Simulation summary

We ran mBEEF on Hf4Te3Se (C2) and found that its HfSe–HfTe mixing energy (I41md endmembers as reference) is 36.09 meV per atom.